Simulation summary

Formula & Space group & Case & Theory & Remark & ΔHf [eV per atom] \\
\hline
CdZnO₂ & Pmc2₁ & 67% unlike-species pairs, P1 ordering & MACE-MPA-0 (machine-learned potential) & - & -1.35 \\
W₂Mo₂S₃Se₅ & Pm & - & PBE & doubtful: it includes the strain energy of another functional's geometry & -0.71 \\
Mg₇Dy₁₃Co₄ & R3m & - & PBE & - & -0.14 \\
Sn3SiS8 & R-3m & - & PBE & doubtful: it includes the strain energy of another functional's geometry & -0.38 \\
Bi4Sb2Se9 & - & sheet & MACE-MPA-0 (machine-learned potential) & - & -0.37 \\
BaSrHf₂O₆ & Amm2 & - & PBEsol & doubtful: it includes the strain energy of another functional's geometry & -3.38 \\
Ag₂CoSn & P4/nmm & - & PBE & doubtful: it includes the strain energy of another functional's geometry & 0.23 \\
TiTaO₄ & Cmmm & - & PBE & - & -2.86 \\